First-principles data

| formula | space group | functional | result |
|---|---|---|---|
| WCr₄Ga | F4̄3m, no. 216 | r2SCAN | 4p-projected electron count per Ga site in the occupied bands 2.4; centroid of the occupied Ga 4p PDOS (EF = 0) -4.05 eV |
| YRhAs | P2₁/m, no. 11 | r2SCAN | 4p-projected electron count per As site in the occupied bands 3.6; centroid of the occupied As 4p PDOS (EF = 0) -3.84 eV |
| AgGa₅Sn | P4/mmm, no. 123 | r2SCAN | 4d-projected electron count per Ag site in the occupied bands 9.7; centroid of the occupied Ag 4d PDOS (EF = 0) -5.49 eV; 4s-projected electron count per Ga site in the occupied bands 1.2; centroid of the occupied Ga 4s PDOS (EF = 0) -5.63 eV; 4p-projected electron count per Ga site in the occupied bands 1.9; centroid of the occupied Ga 4p PDOS (EF = 0) -4.16 eV |
| molybdenyl nitrate | P2₁/c, no. 14 | r²SCAN+rVV10 | 4d-projected electron count per Mo site in the occupied bands 3.4; barycentre of the filled part of the Mo 4d band referenced to the valence band edge Ev -3.64 eV; 2p-projected electron count per N site in the occupied bands 1.8; barycentre of the filled part of the N 2p band referenced to the valence band edge Ev -7.58 eV; 2p-projected electron count per O site in the occupied bands 4.4; barycentre of the filled part of the O 2p band referenced to the valence band edge Ev -2.78 eV |
| Sr₃Pt₃Zn | Cmcm, no. 63 | r2SCAN | 5d-projected electron count per Pt site in the occupied bands 9.4; centroid of the occupied Pt 5d PDOS (EF = 0) -2.99 eV; 3d-projected electron count per Zn site in the occupied bands 10; centroid of the occupied Zn 3d PDOS (EF = 0) -7.34 eV |
| Ca₂YNi₉ | R3̄m, no. 166 | r2SCAN | 4d-projected electron count per Y site in the occupied bands 2.3; centroid of the occupied Y 4d PDOS (EF = 0) -2.86 eV; 3d-projected electron count per Ni site in the occupied bands 8.9; centroid of the occupied Ni 3d PDOS (EF = 0) -1.87 eV |
| Ba₂Ir₂Ga | C2/c, no. 15 | r2SCAN | 4p-projected electron count per Ga site in the occupied bands 2.4; centroid of the occupied Ga 4p PDOS (EF = 0) -2.72 eV |
| Sr₂HgAsP | Cmc2₁, no. 36 | r²SCAN+rVV10 | 5d-projected electron count per Hg site in the occupied bands 9.9; barycentre of the filled part of the Hg 5d band referenced to the valence band edge Ev -7.35 eV; 4s-projected electron count per As site in the occupied bands 1.8; barycentre of the filled part of the As 4s band referenced to the valence band edge Ev -10.06 eV; 4p-projected electron count per As site in the occupied bands 4.7; barycentre of the filled part of the As 4p band referenced to the valence band edge Ev -1.61 eV |
| Sr₃La₂Co₄FeO₁₅ | P1, no. 1 | r²SCAN+U | 5d-projected electron count per La site in the occupied bands 1.1; centroid of the occupied La 5d PDOS (EF = 0) -3.20 eV; 4f-projected electron count per La site in the occupied bands 0.2; centroid of the occupied La 4f PDOS (EF = 0) -2.24 eV; 3d-projected electron count per Co site in the occupied bands 6.8; centroid of the occupied Co 3d PDOS (EF = 0) -4.62 eV |
| TiVRuSn | F4̄3m, no. 216 | r2SCAN | 3d-projected electron count per Ti site in the occupied bands 2.9; centroid of the occupied Ti 3d PDOS (EF = 0) -2.42 eV; 3d-projected electron count per V site in the occupied bands 4.0; centroid of the occupied V 3d PDOS (EF = 0) -2.10 eV; 4d-projected electron count per Ru site in the occupied bands 7.5; centroid of the occupied Ru 4d PDOS (EF = 0) -2.82 eV |
| Dy-211 (BaDy₂CuO₅) | - | r²SCAN+U | 2p-projected electron count per O site in the occupied bands 5.1; barycentre of the filled part of the O 2p band referenced to the valence band edge Ev -1.92 eV |
| Sr₂Ga₂Ge₃ | Cmcm, no. 63 | r2SCAN | 4p-projected electron count per Ge site in the occupied bands 3.1; centroid of the occupied Ge 4p PDOS (EF = 0) -2.96 eV |